DFT results

Formula	Case	Functional	Remark	Result
Ru(0001)-(2×2) with 0.25 ML of O in hcp sites	C atom (bonded to 3 H and O; one of 4 alike) of intact adsorbed Hf(OMe)4, at a coverage of 0.99/nm²	RPBE ΔSCF on r2SCAN+rVV10 geometries	its lab check passed, but had no case like this	C 1s core-electron binding energy (CEBE) from EF on a scale anchored to one measured line 285.86 eV
amorphous SiO2 surface with OH at an areal density of 4.1 nm⁻²	C atom (in CH3Al; bonded to 3 H and Al) of the adsorbed product of the step O-H* + O-AlMe2* → (O)2AlMe* + CH4 (earlier: AlMe3 monomer binds at O-H and loses Me as CH4), at a coverage of 0.69/nm²	r2SCAN ΔSCF on r2SCAN+rVV10 geometries	its lab check passed, but had no case like this; one small patch, and a learned potential made the glass; the surface is metastable, as it has a lower form; the product may have lower forms	C 1s core ionization energy (relative to the vacuum level of the surface with no adsorbate, calibrated using one experimental peak) 290.13 eV
adsorbate-free W (110) facet	C atom (bonded to H and 2 C, and to 2 W of the surface; one of 2 alike) of intact adsorbed aniline, at a coverage of 0.88/nm²	RPBE ΔSCF on r2SCAN+rVV10 geometries	its lab check passed, but had no case like this	C 1s core-electron binding energy (CEBE) from EF on a scale anchored to one measured line 284.59 eV
adsorbate-free Mo (110) facet	C atom (bonded to 2 H and 2 C; C-C 1.51 to 1.52 Å) of intact adsorbed BuNH2, at a coverage of 0.89/nm²	r2SCAN ΔSCF on r2SCAN+rVV10 geometries	its lab check passed, but had no case like this	C 1s core-electron binding energy (CEBE) from EF on a scale anchored to one measured line 285.04 eV